Relaxed structures from a DFT study of Ni(tmeda)Cl2 adsorbed on Ni/Si-terminated NiSi(111) precovered with 5.2 Cl per nm²

They can include metastable forms and reference structures, such as a clean host or a free molecule. Learned potentials proposed many of the starting structures, and made any amorphous part.

A slab (C6Cl10H16N2Ni57Si64, net moment 0.7 μB), relaxed in rev-vdW-DF2 with the first 68 atoms held:
155
Lattice="12.7812 0 0 -2.3901 12.0786 0 0 0 30" pbc="T T F"
Si 12.391 1.375 6
Si 5.402 4.395 6
Si 11.195 7.415 6
Si 4.207 10.434 6
Ni 7.761 0.351 6.214
Ni 0.773 3.371 6.214
Ni 6.566 6.391 6.214
Ni -0.422 9.41 6.214
Si 2.795 2.331 6.349
Si 8.588 5.351 6.349
Si 1.6 8.37 6.349
Si 7.393 11.39 6.349
Si 8.068 2.721 6.425
Si 1.08 5.741 6.425
Si 6.873 8.76 6.425
Si -0.115 11.78 6.425
Ni 10.09 1.681 6.56
Ni 3.102 4.701 6.56
Ni 8.895 7.721 6.56
Ni 1.907 10.74 6.56
Si 5.46 0.657 6.774
Si 11.253 3.677 6.774
Si 4.265 6.697 6.774
Si 10.058 9.716 6.774
Ni 4.741 2.824 7.511
Ni 10.534 5.844 7.511
Ni 3.546 8.863 7.511
Ni 9.339 11.883 7.511
Ni 1.213 1.257 7.78
Ni 7.007 4.277 7.78
Ni 0.018 7.296 7.78
Ni 5.811 10.316 7.78
Si 7.483 0.404 8.517
Si 0.494 3.424 8.517
Si 6.288 6.443 8.517
Si -0.701 9.463 8.517
Ni 8.646 2.4 8.731
Ni 1.658 5.42 8.731
Ni 7.451 8.439 8.731
Ni 0.463 11.459 8.731
Si 10.668 1.36 8.866
Si 3.16 1.75 8.942
Si 3.68 4.379 8.866
Si 8.953 4.77 8.942
Si 9.473 7.399 8.866
Si 1.965 7.789 8.942
Si 2.485 10.419 8.866
Si 7.758 10.809 8.942
Ni 5.182 0.71 9.077
Ni 10.975 3.73 9.077
Ni 3.987 6.749 9.077
Ni 9.78 9.769 9.077
Si 6.345 2.706 9.291
Si -0.643 5.725 9.291
Si 5.15 8.745 9.291
Si -1.838 11.765 9.291
Ni -0.167 1.853 10.028
Ni 5.627 4.873 10.028
Ni -1.362 7.892 10.028
Ni 4.432 10.912 10.028
Ni 9.087 0.286 10.296
Ni 2.099 3.305 10.296
Ni 7.892 6.325 10.296
Ni 0.903 9.345 10.296
Si 8.368 2.453 11.033
Si 1.38 5.472 11.033
Si 7.173 8.492 11.033
Si 0.185 11.512 11.033
Ni 3.747 1.449 11.205
Ni 2.55 7.476 11.219
Ni 9.522 4.486 11.3
Ni 8.347 10.524 11.277
Si 5.744 0.367 11.42
Si 11.03 0.816 11.399
Si 11.559 3.424 11.413
Si 4.036 3.823 11.421
Si 4.575 6.436 11.372
Si 9.835 6.854 11.394
Si 10.378 9.47 11.405
Ni 6.046 2.719 11.517
Si 2.847 9.85 11.451
Ni -0.902 5.778 11.578
Ni 4.877 8.785 11.594
Ni -2.098 11.828 11.585
Si 1.455 1.736 11.761
Si 7.213 4.734 11.794
Si 0.249 7.778 11.767
Si 6.05 10.775 11.755
Ni 6.47 6.951 12.646
Ni 7.624 0.881 12.687
Ni 9.953 2.336 12.834
Ni 0.628 3.94 12.773
Ni 8.783 8.397 12.836
Ni -0.56 9.988 12.765
Ni 2.941 5.356 12.854
Ni 1.765 11.399 12.857
Ni 11.453 0.41 13.579
Si 3.474 1.391 13.55
Ni 4.563 3.45 13.577
Ni 10.303 6.46 13.567
Si 2.268 7.452 13.558
Si 7.989 10.406 13.647
Si 9.224 4.368 13.684
Ni 3.345 9.502 13.655
Si 6.59 2.513 13.826
Ni 1.065 1.608 13.906
Si 4.851 5.845 13.944
Ni -0.113 7.654 13.924
Ni 5.654 10.64 13.922
Ni 6.877 4.731 14.011
Si -0.622 5.361 14.001
Si 5.245 8.394 14.038
Si -1.845 11.4 13.996
Si 10.64 8.765 14.147
Si 3.652 11.777 14.132
Si 9.289 0.568 14.243
Si 11.809 2.706 14.159
Si 8.167 6.644 14.196
Si 2.37 3.548 14.253
Si 1.157 9.636 14.276
Cl 1.232 0.292 15.879
Cl 0.02 6.297 15.918
Cl 5.73 0.287 16.164
Cl 11.621 3.038 16.249
Cl 5.506 5.236 16.168
Cl 9.009 1.045 16.262
Cl 2.31 3.745 16.346
Cl 10.49 9.098 16.259
Cl 8.041 7.021 16.357
Cl 1.044 9.876 16.356
H 6.318 10.22 16.479
H 3.047 6.429 16.578
H 3.197 8.208 16.699
H 7.937 9.655 16.994
Ni 5.927 7.179 17.185
C 3.065 7.28 17.268
C 6.951 9.985 17.345
H 4.459 9.803 17.683
H 2.1 7.322 17.803
H 7.068 10.894 17.959
N 6.307 8.919 18.141
N 4.176 7.113 18.235
H 3.903 5.014 18.293
C 4.97 9.405 18.573
H 8.171 8.327 18.928
C 3.975 5.855 18.991
C 4.192 8.261 19.181
C 7.18 8.612 19.299
H 5.078 10.239 19.292
H 3.16 8.572 19.424
H 3.04 5.912 19.577
H 4.823 5.692 19.669
H 6.775 7.781 19.889
H 7.281 9.505 19.945
H 4.663 7.926 20.116

A slab (C6Cl10H16N2Ni57Si64, net moment 0.6 μB), relaxed in rev-vdW-DF2 with the first 68 atoms held:
155
Lattice="12.7812 0 0 -2.3901 12.0786 0 0 0 30" pbc="T T F"
Si 12.391 1.375 6
Si 5.402 4.395 6
Si 11.195 7.415 6
Si 4.207 10.434 6
Ni 7.761 0.351 6.214
Ni 0.773 3.371 6.214
Ni 6.566 6.391 6.214
Ni -0.422 9.41 6.214
Si 2.795 2.331 6.349
Si 8.588 5.351 6.349
Si 1.6 8.37 6.349
Si 7.393 11.39 6.349
Si 8.068 2.721 6.425
Si 1.08 5.741 6.425
Si 6.873 8.76 6.425
Si -0.115 11.78 6.425
Ni 10.09 1.681 6.56
Ni 3.102 4.701 6.56
Ni 8.895 7.721 6.56
Ni 1.907 10.74 6.56
Si 5.46 0.657 6.774
Si 11.253 3.677 6.774
Si 4.265 6.697 6.774
Si 10.058 9.716 6.774
Ni 4.741 2.824 7.511
Ni 10.534 5.844 7.511
Ni 3.546 8.863 7.511
Ni 9.339 11.883 7.511
Ni 1.213 1.257 7.78
Ni 7.007 4.277 7.78
Ni 0.018 7.296 7.78
Ni 5.811 10.316 7.78
Si 7.483 0.404 8.517
Si 0.494 3.424 8.517
Si 6.288 6.443 8.517
Si -0.701 9.463 8.517
Ni 8.646 2.4 8.731
Ni 1.658 5.42 8.731
Ni 7.451 8.439 8.731
Ni 0.463 11.459 8.731
Si 10.668 1.36 8.866
Si 3.16 1.75 8.942
Si 3.68 4.379 8.866
Si 8.953 4.77 8.942
Si 9.473 7.399 8.866
Si 1.965 7.789 8.942
Si 2.485 10.419 8.866
Si 7.758 10.809 8.942
Ni 5.182 0.71 9.077
Ni 10.975 3.73 9.077
Ni 3.987 6.749 9.077
Ni 9.78 9.769 9.077
Si 6.345 2.706 9.291
Si -0.643 5.725 9.291
Si 5.15 8.745 9.291
Si -1.838 11.765 9.291
Ni -0.167 1.853 10.028
Ni 5.627 4.873 10.028
Ni -1.362 7.892 10.028
Ni 4.432 10.912 10.028
Ni 9.087 0.286 10.296
Ni 2.099 3.305 10.296
Ni 7.892 6.325 10.296
Ni 0.903 9.345 10.296
Si 8.368 2.453 11.033
Si 1.38 5.472 11.033
Si 7.173 8.492 11.033
Si 0.185 11.512 11.033
Ni 9.548 4.467 11.233
Ni 8.343 10.497 11.19
Ni 3.736 1.456 11.279
Ni 2.562 7.499 11.265
Si 5.763 0.393 11.42
Si 11.563 3.39 11.437
Si 4.045 3.824 11.395
Si 4.58 6.437 11.417
Si 9.832 6.831 11.433
Si 10.345 9.432 11.419
Si 2.853 9.865 11.394
Si 11.028 0.789 11.463
Ni -2.136 11.788 11.536
Ni 6.083 2.746 11.57
Ni -0.914 5.76 11.572
Ni 4.897 8.801 11.586
Si 0.269 7.75 11.735
Si 1.421 1.722 11.761
Si 7.238 4.752 11.767
Si 6.059 10.791 11.761
Ni 0.684 3.955 12.656
Ni -0.562 9.938 12.7
Ni 7.61 0.912 12.785
Ni 9.921 2.326 12.846
Ni 2.981 5.348 12.85
Ni 6.425 6.962 12.766
Ni 1.765 11.366 12.84
Ni 8.752 8.378 12.853
Si 8.103 10.475 13.538
Si 3.388 1.312 13.64
Ni 4.512 3.4 13.561
Si 9.227 4.408 13.567
Ni 10.317 6.458 13.629
Si 2.196 7.358 13.634
Ni 3.277 9.447 13.569
Ni 11.571 0.475 13.673
Si -1.568 11.589 13.833
Ni 1.047 1.711 13.944
Ni 6.852 4.641 13.923
Ni -0.159 7.593 13.875
Ni 5.673 10.661 13.908
Si 6.408 2.364 14.005
Si 11.839 2.847 14.037
Si 5.145 8.364 14
Si -0.608 5.315 14.107
Si 10.636 8.732 14.115
Si 3.624 11.732 14.145
Si 2.375 3.564 14.189
Si 4.819 5.719 14.162
Si 1.114 9.566 14.24
Si 9.358 0.53 14.253
Si 8.142 6.605 14.275
Cl 7.02 3.273 15.942
Cl 5.86 9.335 15.87
Cl 10.314 9.344 16.138
Cl 5.76 0.019 16.228
Cl 4.538 6.046 16.25
Cl 0.067 5.602 16.295
Cl 0.887 9.804 16.307
Cl 9.305 0.704 16.363
Cl 2.368 3.517 16.402
Cl 8.037 6.79 16.36
H 1.099 0.685 16.706
H 10.084 3.365 16.659
H 10.307 5.112 16.993
H 12.138 0.781 17.053
Ni 0.315 3.599 17.32
C 10.179 4.124 17.446
C 0.351 0.71 17.51
H 9.256 4.125 18.053
H -1.968 11.851 18.092
H 2.71 1.573 18.164
H 10.667 1.827 18.238
N 11.349 3.808 18.304
N 0.623 1.879 18.384
H -1.112 5.843 18.775
C 1.978 1.721 18.965
C 11.11 2.505 18.979
C 11.51 4.894 19.301
C -0.365 1.947 19.493
H 2.245 2.62 19.536
H 1.999 0.84 19.631
H 10.378 2.625 19.799
H 12.268 0.944 19.935
H -0.407 4.7 19.949
H 10.597 4.973 19.921
H 0.058 2.594 20.276

A slab (C6Cl10H16N2Ni57Si64, net moment 1 μB), relaxed in rev-vdW-DF2 with the first 68 atoms held:
155
Lattice="12.7812 0 0 -2.3901 12.0786 0 0 0 30" pbc="T T F"
Si 12.391 1.375 6
Si 5.402 4.395 6
Si 11.195 7.415 6
Si 4.207 10.434 6
Ni 7.761 0.351 6.214
Ni 0.773 3.371 6.214
Ni 6.566 6.391 6.214
Ni -0.422 9.41 6.214
Si 2.795 2.331 6.349
Si 8.588 5.351 6.349
Si 1.6 8.37 6.349
Si 7.393 11.39 6.349
Si 8.068 2.721 6.425
Si 1.08 5.741 6.425
Si 6.873 8.76 6.425
Si -0.115 11.78 6.425
Ni 10.09 1.681 6.56
Ni 3.102 4.701 6.56
Ni 8.895 7.721 6.56
Ni 1.907 10.74 6.56
Si 5.46 0.657 6.774
Si 11.253 3.677 6.774
Si 4.265 6.697 6.774
Si 10.058 9.716 6.774
Ni 4.741 2.824 7.511
Ni 10.534 5.844 7.511
Ni 3.546 8.863 7.511
Ni 9.339 11.883 7.511
Ni 1.213 1.257 7.78
Ni 7.007 4.277 7.78
Ni 0.018 7.296 7.78
Ni 5.811 10.316 7.78
Si 7.483 0.404 8.517
Si 0.494 3.424 8.517
Si 6.288 6.443 8.517
Si -0.701 9.463 8.517
Ni 8.646 2.4 8.731
Ni 1.658 5.42 8.731
Ni 7.451 8.439 8.731
Ni 0.463 11.459 8.731
Si 10.668 1.36 8.866
Si 3.16 1.75 8.942
Si 3.68 4.379 8.866
Si 8.953 4.77 8.942
Si 9.473 7.399 8.866
Si 1.965 7.789 8.942
Si 2.485 10.419 8.866
Si 7.758 10.809 8.942
Ni 5.182 0.71 9.077
Ni 10.975 3.73 9.077
Ni 3.987 6.749 9.077
Ni 9.78 9.769 9.077
Si 6.345 2.706 9.291
Si -0.643 5.725 9.291
Si 5.15 8.745 9.291
Si -1.838 11.765 9.291
Ni -0.167 1.853 10.028
Ni 5.627 4.873 10.028
Ni -1.362 7.892 10.028
Ni 4.432 10.912 10.028
Ni 9.087 0.286 10.296
Ni 2.099 3.305 10.296
Ni 7.892 6.325 10.296
Ni 0.903 9.345 10.296
Si 8.368 2.453 11.033
Si 1.38 5.472 11.033
Si 7.173 8.492 11.033
Si 0.185 11.512 11.033
Ni 3.747 1.441 11.206
Ni 8.362 10.507 11.217
Ni 9.521 4.484 11.285
Ni 2.56 7.497 11.252
Si 5.757 0.387 11.416
Si 11.036 0.793 11.412
Si 11.554 3.413 11.422
Si 4.57 6.426 11.412
Si 9.837 6.849 11.387
Si 10.381 9.466 11.401
Si 2.842 9.873 11.384
Ni 6.042 2.731 11.547
Si 4.034 3.823 11.461
Ni -0.899 5.777 11.609
Ni 4.892 8.807 11.595
Ni -2.093 11.829 11.582
Si 1.46 1.737 11.764
Si 7.2 4.751 11.798
Si 0.246 7.776 11.766
Si 6.068 10.784 11.751
Ni 0.699 3.94 12.645
Ni 7.617 0.895 12.743
Ni 6.442 6.971 12.691
Ni 9.92 2.31 12.82
Ni 8.77 8.39 12.826
Ni -0.566 9.967 12.768
Ni 1.751 11.397 12.847
Ni 2.967 5.361 12.884
Ni 3.275 9.484 13.543
Ni 11.504 0.46 13.617
Si 3.498 1.412 13.554
Si 9.127 4.347 13.633
Ni 10.266 6.414 13.553
Si 2.254 7.408 13.595
Si 8.097 10.448 13.566
Ni 4.561 3.479 13.67
Ni 1.065 1.628 13.92
Si 6.599 2.548 13.864
Ni -0.138 7.552 13.917
Ni 5.683 10.626 13.905
Si 11.85 2.784 13.985
Ni 6.844 4.743 14.017
Si 5.078 8.309 14.001
Si -1.813 11.394 13.991
Si -0.724 5.204 14.064
Si 10.636 8.718 14.122
Si 3.658 11.747 14.071
Si 9.327 0.519 14.245
Si 2.341 3.577 14.247
Si 4.819 5.812 14.199
Si 8.136 6.646 14.199
Si 1.128 9.572 14.267
Cl 1.324 0.234 15.872
Cl -0.071 6.246 15.931
Cl 5.697 9.363 15.892
Cl 5.831 0.09 16.141
Cl 10.415 9.073 16.216
Cl 9.325 0.778 16.344
Cl 1.974 3.739 16.315
Cl 7.917 7.037 16.324
Cl 1.094 9.705 16.347
H 9.94 5.108 16.425
H 9.273 3.444 16.455
Cl 4.766 6.007 16.46
H 5.243 2.662 16.666
C 9.713 4.245 17.062
Ni 6.915 5.21 17.172
H 7.432 2.283 17.534
H 10.658 3.877 17.507
H 4.114 3.655 17.612
C 4.976 2.99 17.677
N 8.766 4.659 18.118
H 9.691 6.559 18.244
H 4.714 2.105 18.286
N 6.107 3.716 18.286
C 7.229 2.771 18.498
C 9.39 5.742 18.909
C 8.451 3.507 19.004
H 9.313 2.819 19.065
H 6.934 1.978 19.215
H 4.783 4.961 19.349
H 10.289 5.366 19.433
C 5.642 4.312 19.559
H 8.674 6.125 19.649
H 8.274 3.892 20.018
H 6.429 4.918 20.023
H 5.332 3.518 20.265

A slab (C6Cl10H16N2Ni57Si64, net moment 0.4 μB), relaxed in rev-vdW-DF2 with the first 68 atoms held:
155
Lattice="12.7812 0 0 -2.3901 12.0786 0 0 0 30" pbc="T T F"
Si 12.391 1.375 6
Si 5.402 4.395 6
Si 11.196 7.415 6
Si 4.207 10.434 6
Ni 7.761 0.351 6.214
Ni 0.773 3.371 6.214
Ni 6.566 6.391 6.214
Ni -0.422 9.41 6.214
Si 2.795 2.331 6.349
Si 8.588 5.351 6.349
Si 1.6 8.37 6.349
Si 7.393 11.39 6.349
Si 8.068 2.721 6.425
Si 1.08 5.741 6.425
Si 6.873 8.76 6.425
Si -0.115 11.78 6.425
Ni 10.09 1.681 6.56
Ni 3.102 4.701 6.56
Ni 8.895 7.72 6.56
Ni 1.907 10.74 6.56
Si 5.46 0.657 6.774
Si 11.253 3.677 6.774
Si 4.265 6.697 6.774
Si 10.058 9.716 6.774
Ni 4.741 2.824 7.511
Ni 10.534 5.844 7.511
Ni 3.546 8.863 7.511
Ni 9.339 11.883 7.511
Ni 1.213 1.257 7.78
Ni 7.006 4.277 7.78
Ni 0.018 7.296 7.78
Ni 5.811 10.316 7.78
Si 7.483 0.404 8.517
Si 0.494 3.424 8.517
Si 6.288 6.444 8.517
Si -0.7 9.463 8.517
Ni 8.646 2.4 8.731
Ni 1.658 5.42 8.731
Ni 7.451 8.439 8.731
Ni 0.463 11.459 8.731
Si 10.668 1.36 8.866
Si 3.16 1.75 8.942
Si 3.68 4.38 8.866
Si 8.953 4.77 8.942
Si 9.473 7.399 8.866
Si 1.965 7.789 8.942
Si 2.485 10.419 8.866
Si 7.758 10.809 8.942
Ni 5.182 0.71 9.077
Ni 10.975 3.73 9.077
Ni 3.987 6.749 9.077
Ni 9.78 9.769 9.077
Si 6.345 2.706 9.291
Si -0.643 5.725 9.291
Si 5.15 8.745 9.291
Si -1.838 11.765 9.291
Ni -0.166 1.853 10.028
Ni 5.627 4.873 10.028
Ni -1.362 7.892 10.028
Ni 4.432 10.912 10.028
Ni 9.087 0.286 10.296
Ni 2.099 3.306 10.296
Ni 7.892 6.325 10.296
Ni 0.904 9.345 10.296
Si 8.368 2.453 11.033
Si 1.38 5.472 11.033
Si 7.173 8.492 11.033
Si 0.185 11.512 11.033
Ni 3.73 1.449 11.246
Ni 9.522 4.469 11.241
Ni 2.536 7.486 11.237
Ni 8.327 10.507 11.242
Si 5.754 0.373 11.43
Si 11.545 3.392 11.427
Si 4.045 3.814 11.447
Si 4.561 6.413 11.428
Si 9.835 6.836 11.448
Si 10.353 9.435 11.427
Si 2.85 9.853 11.447
Si 11.032 0.794 11.452
Ni 6.053 2.716 11.537
Ni -0.937 5.736 11.532
Ni 4.861 8.755 11.534
Ni -2.128 11.779 11.54
Si 1.441 1.709 11.762
Si 7.232 4.728 11.762
Si 0.245 7.745 11.757
Si 6.037 10.768 11.763
Ni 7.634 0.914 12.719
Ni 0.648 3.931 12.71
Ni 6.444 6.951 12.716
Ni -0.546 9.972 12.72
Ni 9.957 2.348 12.843
Ni 2.971 5.364 12.84
Ni 8.764 8.389 12.846
Ni 1.776 11.405 12.85
Ni 11.562 0.424 13.646
Si 3.386 1.371 13.629
Ni 4.566 3.437 13.637
Si 9.178 4.391 13.623
Ni 10.365 6.457 13.632
Si 2.202 7.404 13.617
Ni 3.389 9.476 13.629
Si 7.991 10.434 13.627
Si -0.345 5.588 13.843
Si 5.461 8.612 13.85
Ni 1.071 1.731 13.939
Si 6.635 2.568 13.853
Ni 6.867 4.75 13.936
Ni -0.118 7.766 13.931
Ni 5.675 10.794 13.939
Si -1.54 11.629 13.853
Si 11.816 2.727 14.122
Si 4.828 5.738 14.128
Si 10.626 8.758 14.12
Si 3.632 11.776 14.133
Si 9.374 0.617 14.273
Si 2.379 3.634 14.27
Si 8.181 6.654 14.277
Si 1.207 9.652 14.255
Cl 5.689 0.342 16.136
Cl 11.454 3.452 16.095
Cl 4.513 6.405 16.111
Cl 10.317 9.411 16.126
Cl 9.128 0.875 16.334
Cl 2.131 3.936 16.326
Cl 7.947 6.907 16.328
Cl 1.016 9.791 16.33
H 12.556 0.735 17.149
H 2.326 0.604 17.172
C 1.705 0.288 18.029
C 0.376 0.988 18.041
H 0.503 2.079 18.046
H -0.817 11.278 17.952
H 8.687 11.388 18.266
H 3.764 1.962 18.436
H 10.711 1.692 18.667
H 1.771 11.65 18.651
H 10.154 10.584 18.918
H 2.28 2.695 19.125
C 9.393 11.35 19.114
N 2.41 0.575 19.313
N 12.426 0.603 19.284
C 3.042 1.921 19.27
C 11.371 1.618 19.547
C 1.083 11.633 19.513
H 0.622 10.64 19.595
H 11.844 2.59 19.733
H 8.868 11.096 20.04
H 3.548 2.097 20.225
H 10.801 1.321 20.432
H 1.622 11.856 20.438
Ni 1.011 0.524 20.737
Cl 12.292 0.149 22.205
Cl 2.477 0.771 22.267

A slab (Cl8Ni56Si64), relaxed in rev-vdW-DF2 with the first 68 atoms held:
128
Lattice="12.7812 0 0 -2.3901 12.0786 0 0 0 30" pbc="T T F"
Si 12.391 1.375 6
Si 5.402 4.395 6
Si 11.195 7.415 6
Si 4.207 10.434 6
Ni 7.761 0.351 6.214
Ni 0.773 3.371 6.214
Ni 6.566 6.391 6.214
Ni -0.422 9.41 6.214
Si 2.795 2.331 6.349
Si 8.588 5.351 6.349
Si 1.6 8.37 6.349
Si 7.393 11.39 6.349
Si 8.068 2.721 6.425
Si 1.08 5.741 6.425
Si 6.873 8.76 6.425
Si -0.115 11.78 6.425
Ni 10.09 1.681 6.56
Ni 3.102 4.701 6.56
Ni 8.895 7.721 6.56
Ni 1.907 10.74 6.56
Si 5.46 0.657 6.774
Si 11.253 3.677 6.774
Si 4.265 6.697 6.774
Si 10.058 9.716 6.774
Ni 4.741 2.824 7.511
Ni 10.534 5.844 7.511
Ni 3.546 8.863 7.511
Ni 9.339 11.883 7.511
Ni 1.213 1.257 7.78
Ni 7.007 4.277 7.78
Ni 0.018 7.296 7.78
Ni 5.811 10.316 7.78
Si 7.483 0.404 8.517
Si 0.494 3.424 8.517
Si 6.288 6.443 8.517
Si -0.701 9.463 8.517
Ni 8.646 2.4 8.731
Ni 1.658 5.42 8.731
Ni 7.451 8.439 8.731
Ni 0.463 11.459 8.731
Si 10.668 1.36 8.866
Si 3.16 1.75 8.942
Si 3.68 4.379 8.866
Si 8.953 4.77 8.942
Si 9.473 7.399 8.866
Si 1.965 7.789 8.942
Si 2.485 10.419 8.866
Si 7.758 10.809 8.942
Ni 5.182 0.71 9.077
Ni 10.975 3.73 9.077
Ni 3.987 6.749 9.077
Ni 9.78 9.769 9.077
Si 6.345 2.706 9.291
Si -0.643 5.725 9.291
Si 5.15 8.745 9.291
Si -1.838 11.765 9.291
Ni -0.167 1.853 10.028
Ni 5.627 4.873 10.028
Ni -1.362 7.892 10.028
Ni 4.432 10.912 10.028
Ni 9.087 0.286 10.296
Ni 2.099 3.305 10.296
Ni 7.892 6.325 10.296
Ni 0.903 9.345 10.296
Si 8.368 2.453 11.033
Si 1.38 5.472 11.033
Si 7.173 8.492 11.033
Si 0.185 11.512 11.033
Ni 9.529 4.46 11.205
Ni 8.345 10.497 11.187
Ni 3.739 1.444 11.265
Ni 2.552 7.502 11.269
Si 5.77 0.395 11.42
Si 11.536 3.383 11.41
Si 4.042 3.814 11.405
Si 4.581 6.442 11.406
Si 9.823 6.839 11.442
Si 10.35 9.435 11.429
Si 2.853 9.867 11.396
Si 11.029 0.779 11.476
Ni -2.129 11.784 11.54
Ni 6.088 2.748 11.574
Ni -0.935 5.759 11.561
Ni 4.9 8.801 11.589
Si 1.429 1.724 11.802
Si 7.233 4.757 11.77
Si 0.25 7.753 11.757
Si 6.062 10.795 11.768
Ni 0.696 3.919 12.536
Ni -0.562 9.949 12.729
Ni 7.617 0.923 12.788
Ni 9.932 2.345 12.846
Ni 2.976 5.348 12.83
Ni 6.417 6.968 12.774
Ni 1.77 11.38 12.844
Ni 8.748 8.394 12.853
Si 8.112 10.506 13.539
Si 3.413 1.334 13.648
Ni 4.502 3.418 13.58
Si 9.239 4.431 13.556
Ni 10.324 6.485 13.63
Si 2.205 7.367 13.638
Ni 3.283 9.456 13.566
Ni 11.592 0.507 13.683
Si -1.52 11.652 13.849
Ni 6.848 4.655 13.922
Si -0.563 5.347 13.949
Ni -0.134 7.6 13.925
Ni 5.686 10.675 13.917
Ni 1.081 1.766 14.021
Si 6.396 2.363 14.011
Si 11.869 2.874 14.023
Si 5.145 8.369 14.012
Si 10.641 8.747 14.12
Si 2.345 3.603 14.208
Si 4.802 5.727 14.172
Si 3.635 11.743 14.151
Si 9.365 0.564 14.28
Si 8.143 6.619 14.284
Si 1.131 9.593 14.258
Cl 7.053 3.281 15.897
Cl 5.864 9.323 15.867
Cl 10.317 9.417 16.095
Cl 5.8 0.015 16.221
Cl 9.396 0.815 16.346
Cl 4.439 5.927 16.251
Cl 0.915 9.793 16.311
Cl 8.062 6.775 16.353
